First-principles data

Crystal; Space group; System; Functional; Result
Rh7Pt; Fm-3m, cubic; point defect Co_Pt, 1-in-4 replacement; DFT-HSE06; "density of states within about 0.4 eV of the Fermi level 0.872 states/eV per atom; largest spin moment on one atom 2.434 μB"
LuRhSn; P31m; -; MS-PBEl; density of states within about 0.4 eV of the Fermi level 0.544 states/eV per atom
Mg4La2PtLi; Pm, monoclinic; -; BEEF-vdW; density of states within about 0.4 eV of the Fermi level 0.688 states/eV per atom
ordered W1.5Mo1.5Pt; P4mm, tetragonal; -; DFT-r2SCAN; density of states within about 0.4 eV of the Fermi level 0.764 states/eV per atom
FeNi5; Amm2, orthorhombic; point defect Pt_Fe, 1-in-6 replacement; DFT-PBEsol; "density of states within about 0.4 eV of the Fermi level 1.226 states/eV per atom; spin polarisation near the Fermi level -60.95 %; net spin moment of the cell 32.62 μB; largest spin moment on one atom 2.715 μB"
Y2CuCo3Ge4; P-4m2, tetragonal; neutral point defect B_i, periodic cell with 30 atoms; DFT-r2SCAN; "density of states within about 0.4 eV of the Fermi level 0.542 states/eV per atom; spin polarisation near the Fermi level -6.64 %; largest spin moment on one atom 1.503 μB"
Mo2GaC; R3m, rhombohedral; point defect Si_C, 1-in-7 replacement; DFT-PBEsol; density of states within about 0.4 eV of the Fermi level 0.556 states/eV per atom
Zr6CN2; P-31m; neutral N vacancy, 27-atom cell; TM; density of states within about 0.4 eV of the Fermi level 0.838 states/eV per atom